DFT results

Calculations on trigonal CsRbZrF6 in P3m1 with LAK (remark: doubtful: it includes the strain energy of another functional's geometry) yield an E_form of -3.77 eV/atom.
With PBE+SOC, we obtain for cubic scandium in Fm-3m a bulk modulus B of 53 GPa. In experiments on Sc (α, hcp, P63/mmc), the bulk modulus is 56.7 GPa (300 K).
With optB88-vdW, we obtain for ZrTaSiGe in Pmmm (at 12 GPa) a theoretical E_gap of 0.00 eV.
With DFT-PBEsol, we obtain for cubic CsMoF3 in Pm-3m a cell volume per atom of 15.7 Å³/atom.